* BH3 adsorbed on Ir(111) precovered with 13.6 F per nm², 1.03 nm² cell: optB88-vdW//rev-vdW-DF2 (remark: the same calculation in rev-vdW-DF2 missed its lab check on clean surfaces; it binds differently on the clean surface) change in adsorption energy relative to the clean surface (positive = weaker binding) 2.25 eV
* atomic H adsorbed on Rh(111) precovered with 12.7 H per nm², 1.57 nm² cell: RPBE//rev-vdW-DF2 (remark: the same calculation in rev-vdW-DF2 missed its lab check on clean surfaces; the clean surface's cell may differ in width) change in adsorption energy relative to the clean surface (positive = weaker binding) 0.06 eV
* NH₂NH/Mo(110) with 1.1 preadsorbed C6H5C2H5 per nm², 1.75 nm² cell, PhEt: ethylbenzene: RPBE//rev-vdW-DF2 (remark: the same calculation in rev-vdW-DF2 missed its lab check on clean surfaces; the clean surface's cell may differ in width) change in adsorption energy relative to the clean surface (positive = weaker binding) 0.17 eV
* atomic O coadsorbed with acetylacetonate on Ru(0001) (acac preadsorbed at 1.9 per nm²), 1.59 nm² cell, acac: acetylacetonate: rev-vdW-DF2 (remark: this method missed its lab check on clean surfaces; the clean surface's cell may differ in width) change in adsorption energy relative to the clean surface (positive = weaker binding) 0.24 eV